First-principles data

Task: estimate the PBEsol on r2SCAN+rVV10 geometries result for an O-site vacancy at the (100)-plane 180° domain wall in Pca2₁ orthorhombic Hf0.5Zr0.5O2 (with the tetragonal pattern kept and the polar layers in register, cations ordered in planes that alternate along c, charge 0, defect at (0.25, 0.25, 0.25) of the non-polar parent's cell, 4-fold O site, one defect per 51 Å² of wall) (remark: not checked against measurements).
Answer: absolute value of the defect energy difference between the two domains 0.042 eV

Task: estimate the r2SCAN+rVV10 result for Al in place of Hf paired with a vacancy of O at the 180° domain wall on (100) in polar orthorhombic (Pca21) HfO2 (with the tetragonal pattern reversed and the polar layers in register, charge +1, defect at (0, 0, 0) and (0.25, -0.25, -0.25) of the non-polar parent's cell, 3-fold O site, one defect per 51 Å² of wall) (remark: not checked against measurements; the defect partly reverses its neighbours; the defect changes its form as the wall passes; uncorrected for its images' field, which can attract the wall).
Answer: absolute value of the defect energy difference between the two domains 0.648 eV

Q: What does r2SCAN+rVV10 give for Al in place of Zr paired with a vacancy of O at the 180° domain wall on (100) in polar orthorhombic (Pca21) ZrO2 (with the tetragonal pattern reversed and the polar layers in register, charge +1, defect at (0, 0, 0) and (-0.25, -0.25, 0.25) of the non-polar parent's cell, 3-fold O site, one defect per 51 Å² of wall) (remark: not checked against measurements; uncorrected for its images' field, which can attract the wall)?
A: The absolute value of the defect energy difference between the two domains is 0.010 eV.

Q: What does PBEsol on r2SCAN+rVV10 geometries give for (La_Hf, V_O) defect pair at the 180° domain wall parallel to (010) in the polar orthorhombic Pca2₁ phase of HfO2 (with the tetragonal pattern kept and the polar layers in register, charge +1, defect at (0, 0, 0) and (-0.25, -0.25, -0.25) of the non-polar parent's cell, 3-fold O site, one defect per 53 Å² of wall) (remark: not checked against measurements; the defect's form is only metastable; uncorrected for its images' field, which can attract the wall; the defect changes its form as the wall passes)?
A: The absolute value of the defect energy difference between the two domains is 0.273 eV.